Calculated properties

At the HISS level, oxygen-vacancy–chlorine complex near the interface of an amorphous HfO2 film on amorphous In2O3 (z = 1.3 Å into amorphous In2O3, with z = 0 at interface 1) (remark: one site in one model; shallow levels aren't counted) shows an only stable charge state within the gap of amorphous In2O3 of 1 e.
At the ωB97M-V//ωB97X-D3(BJ) level, gaseous RhCl(NH2) (name: amidochlororhodium) (remark: a ground state's spin is unsure) shows a multiplicity of the most stable spin state of 2.
At the hybrid DFT (HSE06) level, a N interstitial defect in ZrHfO4 [Pc] (polar orthorhombic phase, Hf and Zr in alternate (001) planes, charge 0, spin 1/2, about C1 symmetry, nucleus: Zr with 7 O at 2.02 to 2.25 Å and 1 N at 2.89 Å, 2.89 Å from the atom with the most spin) (remark: the isotropic part lacks core polarization) shows a ⁹¹Zr anisotropic hyperfine coupling constant b (A∥ = a + 2b) of -1.70 MHz.
According to RPBE//rev-vdW-DF2, HCl adsorbed on Ru(0001) precovered with 7.9 Cl per nm² (1.02 nm² cell) (remark: the same calculation in rev-vdW-DF2 missed its lab check on clean surfaces) has a ΔE_ads (negative for stable adsorption) of 0.08 eV.
At the DFT (LDA) level, perovskite SrTiO3 with 3 Ba for Sr in 4 formula units (lowest arrangement found, (001) film clamped to the lattice of SrRuO3, space group P4mm, pseudocubic axes a ≤ b) (remark: the same calculation in r2SCAN+rVV10 missed its lab check; for one orientation of the dopants; the cell is polar, so this may be a frozen ferroelectric's response; r2SCAN+rVV10 missed a lab check of how strain shifts anatase's soft mode; omits the quantum motion that keeps real SrTiO3 non-polar) shows a soft phonon frequency for polarization along a of 105 cm⁻¹, a polar soft-mode frequency ωSM along b of 105 cm⁻¹, a soft-mode frequency along the c axis of 174 cm⁻¹, a fractional soft-mode contribution to ε_ion along a of 0.11, a Δε_soft/ε_ion along b of 0.11 and a ratio of the soft-mode dielectric strength to the ionic permittivity along c of 0.28.
According to ωB97M-V//ωB97X-D3(BJ), the fragmentation pathway [IrH(PF3)2]⁺ → Ir(PF3)2 + [H]⁺ (gas phase) (remark: not checked against measurements) has a dissociation energy (T = 0 K) of 8.85 eV.
At the HSE06 (partly with r²SCAN force constants) + T-matrix and Boltzmann transport level, a Zn interstitial defect in Si (charge-neutral) (remark: the same calculation in r2SCAN missed its lab check; from a small supercell, whose images affect the defect strongly) shows a defect concentration for a 10% reduction in lattice thermal conductivity at room temperature of 3.5e+18 per cm³ and a defect concentration for a 50% reduction in lattice thermal conductivity at room temperature of 7.8e+19 per cm³.
According to PBE0-D3(BJ), the gas-phase reaction Ti(OMe)4 + H2O → Ti(OH)(OMe)3 + MeOH (remark: not checked against measurements) has a reaction enthalpy ΔHr at T = 298 K of 11.2 kJ/mol and an entropy of reaction, ΔS_rxn (T = 298 K, P = 1 bar) of 25 J/(mol K).
According to ωB97X-D3(BJ), the ligand-exchange pathway from InCl3 + BH3 to InHCl2 + BH2Cl in the gas phase has a length of the newly formed In–H bond in the first product of 1.69 angstrom, a MBO of the newly formed In–H bond in product 1 of 0.95 and a Hirshfeld charge of In in the first product of 0.62 e.
At the r²SCAN+rVV10 level, Be-doped m-ZrO2 (P21/c), 3.12 cat% Be, with 1.56% compensating O vacancies (lattice-matched to the polar phase's (001) plane under +2% biaxial strain, own minimum-energy orientation, cation disorder from a single Zr31BeO63 SQS) shows a CN_eff(Be) of 3.0, an average bond length of Be of 1.572 angstrom, a CN_eff(Zr) of 6.6, an average bond length of Zr of 2.138 angstrom, a CN_eff(O) of 3.3 and an average bond length of O of 2.111 angstrom.
At the r²SCAN-D4//ωB97X-D3(BJ) level, the appearance of Cl⁺ from gaseous AuCl(PH3) under electron impact (co-products: Au(PH3) + 2 e⁻) (remark: not checked against measurements) shows a thermodynamic threshold (T = 0 K) of 17.50 eV.
According to DFT (r2SCAN), Re on the Si site in zinc-blende SiGe (atomically ordered alloy, net magnetization 2 μB/cell (q = +1), 1 μB/cell (q = 0)) (remark: one charge would lose its carrier to a band; such values missed their lab check) has a Franck–Condon shift dFC in charge state +1, from the geometry of charge state 0 of 0.04 eV, a dimensionless Huang–Rhys coupling constant S for the defect relaxing in charge state +1 from its charge 0 geometry of 1.7, an effective phonon energy ħΩ in charge state +1, along the +1/0 configuration coordinate of 24 meV, a Franck–Condon shift dFC in charge state 0, from the geometry of charge state +1 of 0.04 eV, a dimensionless Huang–Rhys coupling constant S for the defect relaxing in charge state 0 from its charge +1 geometry of 1.7 and an effective phonon energy ħΩ in charge state 0, along the +1/0 configuration coordinate of 25 meV.
At the r²SCAN+rVV10 level, the reaction Si-O + H2 → Si-H + H-O of one molecule with one Si-O bond in amorphous Si40O40N18C10H14 cell representing SiOCN with 11 at.% H (one typical scissile bond of 1.63 Å, first coordination shell of the attacked Si: 2 O, 1 N, 1 C, of the leaving O: 2 Si subtending 126°) (remark: this method missed its lab check on reaction energies; the glass is a bond-switching model; the attacked bond doesn't fully break) shows a G(products) − G(reactants) at 25 °C with each gas at 1 bar of 2.67 eV, a G(products) − G(reactants) at 400 °C with each gas at 1 bar of 3.17 eV and a G(products) − G(reactants) at 900 °C with each gas at 1 bar of 3.84 eV.
According to LAK on r²SCAN geometries, an O atom (bonded to 1 Ga and 2 Zn at 1.84 to 1.97 Å) in amorphous oxide with a metal composition of In:Ga:Zn = 1:2:1 (defect-free quenched configuration #2) (remark: such values missed their lab check; a learned potential made the glass) has a ¹⁷O quadrupole coupling C_Q (eQV_zz/h) of 4.88 MHz.
According to DFT (r2SCAN), B on C's site next to interstitial H in C [Fd-3m] (charge 0, C1 but nearly Cs symmetry, local vibrational mode: the highest of 3, an asymmetric C-H-B stretch) has a harmonic frequency ω of 2799 cm⁻¹, a harmonic wavenumber with deuterium substituted for the hydrogen atom of the defect of 2044 cm⁻¹ and a mode wavenumber in the harmonic approximation (defect B as B-10 rather than B-11) of 2804 cm⁻¹.
At the DFT (r2SCAN) level, a C interstitial defect in monoclinic HfO2 [P21/c] (charge +4, C1 symmetry, local vibrational mode: the 3rd highest of 4) (remark: the structure may be metastable in r2SCAN) shows a proportion of the vibrational mode's kinetic energy localised on the carbon of the defect of 0.74, a modal KE fraction (O neighbour, 1.40 Å from defect C) of 0.11, a fractional contribution to the mode's kinetic energy from the larger contributor of 2 oxygen atoms 1.39 Å from the defect's carbon of 0.06 and a proportion of the vibrational mode's kinetic energy carried by an O neighbour 1.39 Å away from the C of the defect (lesser share of 2 such neighbours) of 0.03.